TiMoSi in Pnma, (001) surface, 16.1 Å film
functional: r2SCAN+D3(BJ)-ATM
remark: doubtful: it includes the strain energy of another functional's geometry
γ_surf: 2.81 J/m²

tetragonal MoCo2Al in No. 123, (110) slab, 9.5 Å slab
functional: HISS
remark: doubtful: it includes the strain energy of another functional's geometry
γ_surf: 3.22 J/m²

LiScF4 in I41/a, (001) surface, 10.0 Å film
functional: PBEsol
γ_surf: 0.41 J/m²

tetragonal PuRu2Si2 in No. 139, (100) slab, 6.1 Å slab
functional: LDA
remark: doubtful: it includes the strain energy of another functional's geometry
γ_surf: 2.42 J/m²

tetragonal Ta3Au2 in No. 139, (001) slab, 7.6 Å slab
functional: WC
remark: doubtful: it includes the strain energy of another functional's geometry
γ_surf: 2.09 J/m²

orthorhombic ZrNb2C2 in No. 71, (100) slab, 6.4 Å slab
functional: r2SCAN
γ_surf: 3.23 J/m²

tetragonal CaMgAg5 in No. 119, (100) slab, 3.5 Å slab
functional: PBEsol
γ_surf: 1.10 J/m²

cubic ScPtAgIn in No. 216, (110) slab, 7.0 Å slab
functional: r2SCAN
γ_surf: 1.11 J/m²

tetragonal Pt4GaSn in No. 123, (101) slab, 13.7 Å slab
functional: r2SCAN
γ_surf: 1.25 J/m²

hexagonal Sc2Ni3Zn in No. 194, (10-10) slab, 4.3 Å slab
functional: r2SCAN
γ_surf: 1.77 J/m²

PbSn2S2Se in Cmc21, (100) surface, 11.3 Å film
functional: r2SCAN
remark: doubtful: it includes the strain energy of another functional's geometry
γ_surf: 0.06 J/m²

α-TiAu, (100) slab, 6.6 Å slab
functional: r2SCAN
γ_surf: 2.01 J/m²

trigonal BaCaZn2Sn2 in No. 164, (11-20) slab, 4.7 Å slab
functional: HSE06
remark: doubtful: it includes the strain energy of another functional's geometry
γ_surf: 0.68 J/m²

rhombohedral YTaN2 in No. 166, (10-10) slab, 4.6 Å slab
functional: PBEsol
γ_surf: 2.46 J/m²

Y2IrGa3 in P63/mmc, (10-10) surface, 4.7 Å film
functional: r2SCAN
γ_surf: 1.21 J/m²

hexagonal TaWCN in No. 187, (11-20) slab, 7.3 Å slab
functional: r2SCAN+SOC
remark: doubtful: it includes the strain energy of another functional's geometry
γ_surf: 3.34 J/m²

hexagonal La3Au2Ag3 in No. 189, (10-10) slab, 6.4 Å slab
functional: HSE06
remark: doubtful: it includes the strain energy of another functional's geometry
γ_surf: 1.07 J/m²

hexagonal Fe3Sn in No. 194, (10-10) slab, 9.3 Å slab
functional: MACE-MPA-0 (machine-learned potential)
γ_surf: 1.10 J/m²

Y3Ru2Au in P4/mmm, (110) surface, 12.0 Å film
functional: LDA
remark: doubtful: it includes the strain energy of another functional's geometry
γ_surf: 1.73 J/m²

monoclinic aluminum sulfide in No. 12, (100) slab, 22.3 Å slab
functional: LDA
γ_surf: 0.42 J/m²

tetragonal KGaPo2 in No. 140, (101) slab, 8.2 Å slab
functional: r2SCAN
γ_surf: 0.27 J/m²

tetragonal V6Ga2C in No. 139, (101) slab, 4.4 Å slab
functional: LDA
remark: doubtful: it includes the strain energy of another functional's geometry
γ_surf: 2.58 J/m²

hexagonal Au2Sn3 in No. 194, (0001) slab, 13.1 Å slab
functional: PBEsol
γ_surf: 0.64 J/m²

orthorhombic YCoAl2 in No. 63, (001) slab, 3.5 Å slab
functional: r2SCAN
γ_surf: 1.76 J/m²

rhombohedral VW8Mo4 in No. 166, (10-11) slab, 3.8 Å slab
functional: PET-OMAD-S (machine-learned potential)
γ_surf: 3.56 J/m²

tetragonal Pt4Cu3 in No. 139, (100) slab, 4.1 Å slab
functional: r2SCAN+SOC
remark: doubtful: it includes the strain energy of another functional's geometry
γ_surf: 2.06 J/m²

tetragonal Al2GeSe in No. 122, (110) slab, 10.1 Å slab
functional: r2SCAN+rVV10
remark: doubtful: it includes the strain energy of another functional's geometry
γ_surf: 0.85 J/m²

Ba2SH2 in P-3m1, (10-11) surface, 10.2 Å film
functional: HSE06
γ_surf: 0.68 J/m²

orthorhombic MoPt3 in No. 47, (110) slab, 4.5 Å slab
functional: EAM (force field)
γ_surf: 2.11 J/m²

orthorhombic CaBi2O4 in No. 43, (010) slab, 8.9 Å slab
functional: r2SCAN
remark: doubtful: it includes the strain energy of another functional's geometry
γ_surf: 0.49 J/m²

monoclinic Pt2AuAg8 in No. 12, (001) slab, 12.2 Å slab
functional: r2SCAN
γ_surf: 1.44 J/m²

Sr2RuGa3 in P63/mmc, (10-10) surface, 14.9 Å film
functional: BEEF-vdW
remark: doubtful: it includes the strain energy of another functional's geometry
γ_surf: 0.68 J/m²